ZrCl2Br2 [P2/c] was studied in BEEF-vdW, where its formation energy equals -1.80 eV per atom.
Within EAM (force field), the (101) surface of Ta5Mo4Pt [P4/mmm] (12.6 Å film) is found to have a surface energy of 2.47 J/m².
The (001) surface of Tl2CdGeSe4 [I-42m] (16.7 Å film) was studied in PET-OMAD-S (machine-learned potential), where its surface energy equals 0.69 J/m².
Within PBEsol+DMFT, MgYNi4 [F-43m] is found to have a largest lasting moment of a d shell in the paramagnet of 0.110 μB and a largest instantaneous moment of a d shell of 0.994 μB.
tetragonal ZrPd2Cu (1 0 0) [No. 139] (5.9 Å film) was studied in r2SCAN meta-GGA, where its mean distance to the nearest neighbour equals 2.739 Å, its distance between the film's outermost nuclei equals 3.994 Å and its shortest distance between two atoms equals 2.700 Å.
Within r2SCAN meta-GGA, the (111) surface of UIr3 [Pm-3m] (11.6 Å film) is found to have a surface energy of 2.22 J/m².
Fe on the Al site (site 2 of 2) in rhombohedral Al4Zr2C5 [No. 166] (1 in 12) was studied in DFT-LDA (remark: doubtful: it includes the strain energy of another functional's geometry), where its substitution energy equals 1.42 eV.
Within vdW-DF2, tetragonal Fe2NiW [No. 123] (remark: doubtful: it includes the strain energy of another functional's geometry) is found to have an energy of mixing from Fe3W and Ni3W in the Pm-3m structure of -80.30 meV/atom.
Within PET-MAD-S 1.6 (machine-learned potential), cubic ScRhPtZn [No. 216] is found to have a volume of 15.2 Å³ per atom.
orthorhombic ZrNbFe2P2 [No. 31] was studied in DFT (PBEsol), where its formation energy equals -1.11 eV per atom.
Within MS-B86bl, hexagonal WCr2 (10-10) [No. 194] (12.4 Å film) is found to have a density of states within about 0.2 eV of the Fermi level of 1.140 states/eV per atom.
Within r2SCAN+SOC, the neutral Al vacancy in tetragonal Pd3Al [No. 140] (32-atom cell, Al-rich) (remark: doubtful: it includes the strain energy of another functional's geometry) is found to have a formation energy of 3.67 eV.
hexagonal TiPtGa [No. 194] was studied in r2SCAN meta-GGA, where its formation energy equals -0.90 eV per atom.
Within PET-OMat-S (machine-learned potential), monoclinic MgIn2Se2Te2 [No. 5] is found to have a shear modulus (Hill average) of 13.31 GPa, a Young's modulus (Hill average) of 33.59 GPa, a Poisson's ratio (Hill average) of 0.262, a longitudinal speed of sound in a polycrystal of 2.948 km/s, a transverse speed of sound in a polycrystal of 1.674 km/s and an elastic Debye temperature of 172.2 K.
Mo on the Ti site (next to 6 Al and 6 Ti) in orthorhombic titanium aluminide [No. 51] (1 in 16) was studied in r2SCAN meta-GGA, where its lattice constant a equals 5.825 Å, its lattice constant b equals 3.863 Å, its lattice constant c equals 5.738 Å, its mean distance from the doped site to its 12 nearest neighbours equals 2.809 Å and its change in volume per atom equals -0.666 %.
A freestanding sheet of monoclinic PVS4 [No. 12] (1 layer) was studied in r2SCAN+D3(BJ) (remark: doubtful: it includes the strain energy of another functional's geometry), where its formation energy equals -0.62 eV per atom.
Within HSE06 hybrid DFT, S on the Te site in orthorhombic Ag3TaSe2Te2 [No. 35] (1 in 8) is found to have a theoretical widest gap near the Fermi level of 2.105 eV and a theoretical gap between filled and empty levels of 2.105 eV.
Within PET-OMAD-S (machine-learned potential), monoclinic PtAu3In2 [No. 12] (remark: doubtful: it relaxed to a cell whose proportions differ from the given one's by over 8%) is found to have a formation energy of -0.19 eV per atom.
Within HISS, the (110) surface of chalcopyrite CuBSe2 [I-42d] (5.6 Å film) (remark: doubtful: it includes the strain energy of another functional's geometry) is found to have a surface energy of 0.33 J/m².
cubic manganese (0 0 1) [No. 223] (11.5 Å film) was studied in DFT (PBEsol) (remark: doubtful), where its surface energy equals 3.16 J/m².
Al on the Sn site in tetragonal MgTl2SnTe4 [No. 121] (1 in 4) was studied in rev-vdW-DF2 (remark: doubtful: it includes the strain energy of another functional's geometry), where its substitution energy equals -0.29 eV.
monoclinic ordered Al0.25Ga0.75O [No. 5] was studied in HSE06 hybrid DFT, where its formation energy equals -1.86 eV per atom.
SrPd2In [R-3m] was studied in r2SCAN+SOC, where its formation energy equals -0.69 eV per atom.
A neutral H interstitial in TiCo2Al2 [I4/mmm] (25-atom cell, from the pure elements) was studied in HSE06 hybrid DFT (remark: doubtful: it includes the strain energy of another functional's geometry), where its formation energy equals -0.33 eV.
Within HSE06 hybrid DFT, vanadium on the Ta site in tetragonal sodium tetrathiotantalate [No. 121] (1 in 5) is found to have a substitution energy of 1.05 eV.
orthorhombic Ti6CrIr5 [No. 65] was studied in DFT (PBEsol), where its formation energy equals -0.76 eV per atom.
Within r2SCAN meta-GGA, Cu on the In site in monoclinic indium germanate (1 in 6) is found to have a net spin moment of the cell of 2 μB and a largest spin moment on one atom of 1.054 μB.
rhombohedral Cs4BeAsP [No. 160] was studied in vdW-DF3-opt1, where its volume equals 39.5 Å³ per atom.
Within optB86b-vdW, a neutral Pd vacancy (next to 8 Pd and 4 Sc) in LaScPd6 [P4/mmm] (32-atom cell, from the pure elements) (remark: doubtful: it includes the strain energy of another functional's geometry) is found to have a formation energy of 1.96 eV.
A sheet of HfTaSe2Te2 [Cm] (2 layers) was studied in GAM, where its density of states within about 0.2 eV of the Fermi level equals 0.480 states/eV per atom.
Within r2SCAN+SOC, the neutral Rh vacancy (next to 10 Rh and 2 V) in cubic VRh7 [No. 225] (32-atom cell) is found to have a density of states within about 0.4 eV of the Fermi level of 1.097 states/eV per atom.
Y on the Zr site in monoclinic K2Li2ZrTe4 [No. 5] (1 in 4) was studied in r2SCAN meta-GGA, where its theoretical widest gap near the Fermi level equals 1.770 eV and its theoretical gap between filled and empty levels equals 0.000 eV.